Simulation summary

| Formula | Symmetry | Case | Method | Remark | Result |
|---|---|---|---|---|---|
| gas-phase reaction GeH3I → GeH2I + H | - | - | a collision-limit estimate on ωB97M(2)//PBE0-D3(BJ) | not checked against measurements | upper bound on log10(k∞/s⁻¹) at 200 °C -20.6; upper bound on log10(k∞/s⁻¹) at 300 °C -14.0; upper bound on log10(k∞/s⁻¹) at 400 °C -9.4 |
| amorphous In-Ga-Zn oxide (In:Ga:Zn = 10:1:1) | - | H atom (of a hydroxyl; nearest O at 0.971 and 2.29 Å; its O has In at 2.23 Å (which has 6 O), In at 2.35 Å (6 O), In at 2.41 Å (6 O)) at interstitial H (charge +1; as a hydroxyl; nearest metals In at 2.5 Å, In at 2.6 Å, In at 2.6 Å, In at 2.9 Å and In at 3.1 Å) | DFT-r2SCAN | such values missed their lab check, which had only other elements; a learned potential made the glass | ²H quadrupole coupling C_Q (eQV_zz/h) 0.282 MHz; asymmetry parameter η of the electric field gradient tensor 0.04 |
| near-interface O vacancy with incorporated H in the Al2O3/Si(001) stack | - | 0.2 Å into the amorphous Al2O3 from interface 1, the upper (001) face of Si against Al2O3 | DFT-r2SCAN | one site in one model; shallow levels aren't counted; its depth differs with its charge | energetically favored charge state with EF at the VBM of silicon 1 e; most stable charge state for a Fermi level at the Si conduction-band edge -1 e |
| polar orthorhombic (Pca21) ZrO2 with Ca on 3.12% of the cation sites and compensating vacancies on 1.56% of the O sites | - | (111) film at -3% biaxial strain, one quasi-random Zr31CaO63 cell | r²SCAN+rVV10 | - | average Born effective charge of Ca 2.58 e; average Born effective charge of Zr 5.35 e; average Born effective charge of O -2.67 e |
| O atom occupying a grain-boundary interstice in hcp Ru, asymmetric 22° boundary, (10 -9 -1 7)/(5 -11 6 7) | - | 136 sites prescreened with a machine-learned potential, this one at rank 85 from the most stable, 0.84 solute atoms per square nanometre | RPBE | not checked against measurements | solute energy relative to that at its most favourable site in bulk Ru (negative values indicate a segregation tendency) -0.88 eV |
| Mg2Au | Pnma | r²SCAN meta-GGA geometry, axes labelled c, a, b from longest to shortest | PBEsol + Boltzmann transport with a constant relaxation time | the same calculation in r2SCAN missed its lab check on Hall coefficients for a constant mean free path; a component's sign depends on the scattering that is assumed | ordinary Hall effect (OHE) coefficient in a weak a-axis magnetic field at 295 K (negative for electrons) 0.292 ×10⁻¹⁰ m³/C; ordinary Hall effect (OHE) coefficient in a weak b-axis magnetic field at 295 K (negative for electrons) 0.391 ×10⁻¹⁰ m³/C; ordinary weak-field Hall coefficient at 295 K with the field along the c axis (negative for electron-like carriers) 1.16 ×10⁻¹⁰ m³/C; direction-averaged initial slope dρ_H/dB of the ordinary Hall resistivity at 295 K (negative if electron-like) 0.613 ×10⁻¹⁰ m³/C |
| a-InGaZnO4 (6.9 OH/nm²) | - | F atom (bonded to Ga of the surface; accepting an H bond from O) of reacted HF (split into F (on Ga) and H (on O)), surface concentration Γ = 0.86 nm⁻² | r²SCAN+rVV10 | one small patch, and a learned potential made the glass; the surface is metastable, as it has a lower form; other products may be lower | adsorbate–surface F–Ga bond length 1.80 Å; hydrogen-bond distance to the H of the donor O–H group 1.82 Å; vertical offset Δz from the highest non-H atom of the pre-adsorption surface 0.5 Å |
| Br-loss channel forming NiCl⁻ in DEA to gaseous NiClBr | - | - | ωB97M-V//ωB97X-D3(BJ) | not checked against measurements; a ground state's spin is unsure | thermodynamic threshold energy at 0 K 1.76 eV |